Calculated properties

elementary step IrF₂* → IrF* + F* at the Al/Ir-terminated (110) surface of IrAl by RPBE//rev-vdW-DF2 (remark: the surface itself rearranges) -> activation energy from the adsorbed reactant 0.48 eV
hydrogenated amorphous silicon nitride (SiN:H) with 20% H (modelled as Si44N62H26), reaction Si-H + H2 → Si-H + H2 of one molecule with one Si-H bond, at the bond with the lowest transition state found by r2SCAN+rVV10 (remark: barely checked against measurements; the glass is a bond-switching model; probably about 0.2 eV too low, to judge by coupled cluster on molecules) -> transition-state energy above the molecule's lowest state beside the bond 1.86 eV
gaseous Cu(C5Me5)2 by PBE0-D3(BJ) -> total dipole moment 0.26 D, energy of the highest occupied molecular orbital -4.71 eV, calculated ΔE_HOMO-LUMO 2.45 eV, zero-point vibrational energy (ZPVE) 1157.7 kJ mol⁻¹, molar entropy under standard conditions of pressure, 298 K 746 J/(mol K), harmonic wavenumber of the most intense infrared absorption 3026 cm-1
amorphous In-Ga-Zn oxide (In:Ga:Zn = 10:1:1), O atom (bonded to 4 In; 3.61 Å from the defect) at an O vacancy (charge 0; the missing O was bonded to 3 In; nearest metals In at 1.8 Å, In at 1.8 Å, In at 3.0 Å, In at 3.2 Å and In at 3.5 Å) by HSE06 on r2SCAN geometries (remark: such values missed their lab check; a learned potential made the glass) -> C_Q (e²qQ/h) of ¹⁷O 3.32 MHz
am-HfO₂ with a surface OH concentration of 6.7 per nm², N atom (bonded to 2 C and Si, and to Hf of the surface) of intact adsorbed trimethyl(pyrrolidino)silane, coverage = 0.84/nm2 by r2SCAN ΔSCF on r2SCAN+rVV10 geometries (remark: not checked against measurements; one small patch, and a learned potential made the glass) -> core-level N 1s binding-energy shift (relative to N bonded to 2 C and Si in gaseous SiMe3(NC4H8)) -0.11 eV, initial-state part of the N 1s shift (relative to N bonded to 2 C and Si in gaseous SiMe3(NC4H8)) 1.26 eV, final-state (screening) part of the N 1s shift (relative to N bonded to 2 C and Si in gaseous SiMe3(NC4H8)) -1.37 eV
the reactant complex of the gas-phase protolysis ScBr3 + CH3OH → Sc(CH3O)Br2 + HBr, singlet by ωB97X-D3(BJ) -> entropy change from the isolated reactants at 298 K and 1 bar -138.5 J/(mol K), Hirshfeld group charge Q of the atoms originating from the first reactant -0.31 e
gas-phase reaction BiH2(OEt) → BiH3 + MeCHO by ωB97M-V//PBE0-D3(BJ) (remark: not checked against measurements) -> 298 K reaction enthalpy 55.2 kJ mol⁻¹, G(products) − G(reactants) at 298 K and 1 bar 9 kJ mol⁻¹, G(products) − G(reactants) at 500 K and 1 bar -24 kJ mol⁻¹, G(products) − G(reactants) at 700 K and 1 bar -56 kJ mol⁻¹
c-Si, oxygen in an interstitial position adjacent to carbon in an interstitial position (Oᵢ–Cᵢ), charge +1, spin 1/2, about Cs symmetry, nucleus: Si with 4 Si at 2.33 to 2.36 Å, 5.15 Å from the atom with the most spin, mean of 2 alike by DD-PBE0 on HSE06 geometries (remark: sensitive to the k-mesh) -> integrated spin magnetization in the atom's Voronoi volume 0.016 electrons
elementary step CH₃NCH* + * → CH₃N* + CH* on W(110) by rev-vdW-DF2 (remark: this method missed its lab check) -> activation energy from the adsorbed reactant 0.59 eV
cubic CoSi₂ (#225), free-standing (111) slab, 3.07 nm thick,, 30 atomic layers thick, terminated on each side by Si 0.77 Å above the next Co plane before relaxation, ordered top-side H adsorption at 8.2×10¹⁴ atoms/cm² by DFT-r2SCAN -> DOS(EF) normalised by the number of atoms in the conductor 0.346 states/(eV atom)
gas-phase dissociative electron attachment e⁻ + GaMe2(OMe) → GaMe2 + OCH3⁻ by B2GP-PLYP-D3(BJ)//ωB97X-D3(BJ) (remark: not checked against measurements) -> thermochemical onset at 0 K 2.62 eV
wurtzite Al₀.₈₃Sc₀.₁₇N doped with 8.33% In on the cation sites, fully relaxed, single Al₃₆Sc₈In₄N₄₈ SQS by DFT-HSE06 (remark: this method missed its lab check) -> calculated band gap (counting any defect levels) 4.52 eV
amorphous InGaZnO4 of low density (5.24 g/cm³), In atom (bonded to 5 O; 3.52 Å from the defect) at an O vacancy holding one H (charge -1; as H on metal; the missing O was bonded to 2 In and 1 Ga; nearest metals Ga at 1.8 Å, In at 2.2 Å, In at 2.5 Å, Ga at 3.2 Å and In at 3.5 Å) by DFT-r2SCAN (remark: not checked against measurements; a learned potential made the glass; metals trap two of the electrons, and in HSE06 such forms are almost never as stable as charge +1; includes a lasting rearrangement of the glass; without the cell's charged background, about 0.2 eV higher per unit of positive charge; with the core hole its sign may differ) -> initial-state chemical shift of the In 1s binding energy from its mean in the defect-free film 0.37 eV, initial-state chemical shift of the In 1s XPS binding energy from the same atom's defect-free value 0.09 eV
amorphous ternary oxide containing indium and gallium in a mole ratio of 1 to 2, O atom (neighbours Ga at 1.84 Å (which has 3 O), Ga at 1.89 Å (5 O), Ga at 1.90 Å (4 O); 2.74 Å from the defect) at an O vacancy (charge +1; the missing O was bonded to 2 In and 2 Ga; nearest metals Ga at 1.8 Å, In at 2.1 Å, In at 2.2 Å, Ga at 2.5 Å and Ga at 3.8 Å) by HSE06 on r2SCAN geometries (remark: a learned potential made the glass; this form is never the stable one in HSE06) -> s contribution to the local spin moment in the PAW sphere 0.007 electrons, p-electron spin moment of the atom within its PAW sphere 0.051 electrons
4H-SiC (P63mc), C on Si's site next to a vacancy of Si, 4H polytype, charge -3, spin 1/2, on the hexagonal site of Si and the quasi-cubic site of Si, about Cs symmetry, nucleus: Si with 4 C at 1.86 to 1.92 Å, 1.88 Å from the atom with the most spin, mean of 2 alike by r2SCAN on HSE06 geometries -> integrated spin magnetization in the atom's Voronoi volume 0.003 electrons
gaseous GaCl3(thf), name: trichloro(tetrahydrofuran)gallium by binary-encounter-Bethe (BEB) theory on Hartree-Fock orbitals with an ωB97M-V threshold (remark: not checked against measurements) -> σ_ion (total, electron impact, 100 eV) 21.5 Å², σ_ion (total, electron impact, 200 eV) 17.4 Å², σ_ion (total, electron impact, 500 eV) 10.4 Å², σ_ion (total, electron impact, 1000 eV) 6.40 Å²
gaseous YI2, name: yttrium diiodide by ωB97M-V without VV10//ωB97X-D3(BJ) (remark: not checked against measurements) -> rotationally averaged electronic polarisability in the static limit 22.3 Å3
pseudomorphic Si₀.₅Ge₀.₅(001)-2×1 on the Si lattice (−2.0% strain), with co-adsorbed H on sites surrounding the reaction site, reaction Ge2H6(g) → GeH3* + GeH3* (dissociative adsorption; GeH3 goes to the Si atom and GeH3 to the Ge atom) at the two atoms of one dimer (bare Si and bare Ge), surface supercell of 2.36 nm² by r2SCAN+rVV10 (remark: one random arrangement of the alloy) -> ZPE contribution to the surface reaction barrier Ea, referenced to the adsorbed reactant -0.06 eV, ΔE_ZPE of the TS with respect to the separated reactants -0.04 eV, zero-point correction to E_ads before reaction 0.02 eV
GaAs (F-43m) with Cd replacing 3.7% of the Ga atoms (8.1×10²⁰ cm⁻³), periodically repeated neutral dopants, lattice constants fixed at the undoped r2SCAN values by DFT-r2SCAN -> direction-averaged linear strain of the lattice at zero stress 0.253 %, lattice strain Δa/a0 normalised by the number of dopant atoms per unit volume 3.11 Å3
Ru(0001) (clean surface), isopropoxodimethylaluminium adsorbed on a full inhibitor layer of (dimethylamino)trimethylsilane (bound by SiMe3(NMe2) → SiC5H14N* + ½ H2; 1.9 per nm²), supercell area of 1.57 nm² by transition-state theory on optB88-vdW//r2SCAN+rVV10 (remark: not checked against measurements; the inhibitors move aside, over an unknown barrier; with estimated vibrations) -> Arrhenius E_des for intact molecular desorption at 250 °C 1.13 eV, log10[k_des,mol (s⁻¹)] at 150 °C 6.1, log10[k_des,mol (s⁻¹)] at 250 °C 8.7, log10[k_des,mol (s⁻¹)] at 350 °C 10.5
I-atom loss on electron ionization of gaseous FeI₂(CO) (products: FeI(CO)⁺ + I + 2 e⁻) by B2GP-PLYP-D3(BJ)//ωB97X-D3(BJ) (remark: not checked against measurements; includes a large, rough spin-orbit shift) -> thermochemical onset at 0 K 10.30 eV
SiH₃SiH₂ adsorbed on (112)-oriented, Si-terminated tetragonal MoSi₂ after prior adsorption of 7.3 O atoms/nm², A = 1.24 nm² by rev-vdW-DF2 (remark: this method missed its lab check on clean surfaces; the surface itself rearranges; the layer rearranges into a lower form than its reference; the layer has a lower arrangement that the search missed; may include a further rebuilding of the surface) -> ΔEf [SiH₄(g)/H₂(g) reference] -0.73 eV, adsorption energy relative to that on the clean surface (positive = destabilized) 0.19 eV
tetragonal rutile SnO₂, substitutional carbon on the tin site (C_Sn), charge state 0, off-center C resembling a vacancy-interstitial pair, defect density 1e20 cm⁻³, directional average by PBEsol (partly with r2SCAN force constants) + T-matrix and Boltzmann transport (remark: the same calculation in r2SCAN missed its lab check) -> lattice thermal conductivity at room temperature with defect scattering from the mass difference only 32.8 W m-1 K-1, LTC at room temperature with the defect modelled solely by changes in interatomic force constants 19.6 W m-1 K-1
amorphous phase of In-Ga-Zn-O with 5:1:3 cation stoichiometry, O atom (bonded to 4 In; 3.15 Å from the defect) at an O vacancy holding two H (charge 0; as two H on metals; the missing O was bonded to 3 In and 1 Zn; nearest metals In at 2.0 Å, In at 2.5 Å, Zn at 2.5 Å, In at 2.7 Å and In at 2.8 Å) by LAK on r2SCAN geometries (remark: such values missed their lab check; a learned potential made the glass; includes a lasting rearrangement of the glass) -> C_Q (e²qQ/h) of ¹⁷O 3.37 MHz
dissociative electron attachment to gas-phase Ru(PF₃)₂ forming PF₃⁻ and Ru(PF₃) by PBE0-D3(BJ)//ωB97X-D3(BJ) (remark: not checked against measurements; a ground state's spin is unsure) -> thermochemical onset at 0 K 1.93 eV
SiO adsorbed on Al-terminated θ-CuAl2(001) by rev-vdW-DF2 -> ZPE change on adsorption 0.04 eV, q_Bader(ads) -1.96 e, adsorbate-induced work function change, one adsorbate per 1.46 nm² 0.14 eV, highest harmonic wavenumber of the adsorbate 542 cm-1
Cu atom inserted into amorphous ZnSnO₃, Fermi energy at midgap by r2SCAN+rVV10 on r2SCAN geometries (remark: not checked against measurements; a learned potential made the glass) -> charge state with the lowest formation energy 2 e
wurtzite GaN doped with 8.33% Lu on the cation sites, (0001)-oriented film at -1% epitaxial strain, biaxial, one Ga₄₄Lu₄N₄₈ special quasirandom structure, uniform switching through the hexagonal layered (h-BN-type) phase by r2SCAN+rVV10 -> mean anion displacement between the two polarization states, relative to the cations 1.301 Å, average dynamical charge per anion along the switching path -2.94 e
a-SiO₂ surface at a coverage of 4.1 Si-CH₃ nm⁻², etch step (*O)3Si(CH3) + HF(g) + H2O(g) → (*O)2SiF(CH3) + *OH + H2O(g) (HF breaking the Si-O back bond, with H2O as the proton's relay), at the Si atom initially coordinated to three O at 1.61, 1.64 and 1.66 Å and one C at 1.84 Å, breaking the 1.66 Å bond, 1.45 nm² supercell by HSE06-D3(BJ)//r2SCAN+rVV10 with a CCSD(T) cluster correction (remark: not checked against measurements; one patch of a glass that a learned potential made; one site of one small amorphous model) -> energy of co-adsorption of both molecules prior to reaction (exothermic negative) -0.98 eV
amorphous phase of In-Ga-Zn-O with 2:3:1 cation stoichiometry, In atom (neighbours O at 2.07, 2.09, 2.14, 2.15 and 2.46 Å; nearest metal In at 3.27 Å; 4.1 Å from the defect) at an O vacancy holding one H (charge 0; as H on metal; the missing O was bonded to 2 Ga and 1 Zn; nearest metals Zn at 2.1 Å, In at 2.1 Å, In at 2.5 Å, Ga at 3.2 Å and Ga at 3.6 Å) by LAK on r2SCAN geometries (remark: a learned potential made the glass; this form is never the stable one in HSE06) -> s contribution to the local spin moment in the PAW sphere 0.003 electrons, p-electron spin moment of the atom within its PAW sphere -0.001 electrons, net spin of d character in the atom's projector augmented-wave sphere 0.000 electrons
the gas-phase insertion MoCl4 + SiH2 → Mo(SiH2Cl)Cl3 by ωB97X-D3(BJ) -> Hirshfeld charge on Mo in the product 0.49 e, Hirshfeld charge on Si in the product 0.17 e
o-ZrO₂ (Pca2₁, polar) with 3.12% of O sites vacant and uncompensated, Zr₃₂O₆₂ cell, single-domain (001) film at +2% equibiaxial strain, index 1 for the long axis and 3 for the direction of polarization with respect to fluorite by r2SCAN+rVV10 -> e33^clamped-ion 0.63 C/m², e33 − e33^(0), with e33^(0) the clamped-ion term -3.25 C/m², clamped-ion elastic constant C33 386 GPa